DFT results

DFT (r2SCAN) run on LaHfNO2 [Pmma], at 5 GPa finished: maximum first-shell N–neighbour separation r_max = 2.037 Å, volumetric strain = -2.509 %
hybrid DFT (HSE06) run on Ba₂NiO₃F [P4/nmm, no. 129] finished: softest optical mode frequency at q = 0 (negative if unstable) = 43.07 cm⁻¹
PET-OMat-S+D3(BJ) (machine-learned potential) run on C₂N₂O₆S₂ [C2/c, no. 15], at 3 GPa (remark: without LO-TO splitting) finished: maximum zone-center phonon frequency (no LO-TO splitting) = 1705 cm⁻¹
DFT-PBEsol run on AgNa₄Cl₅ [Immm, no. 71] finished: E_f = -1.56 eV/atom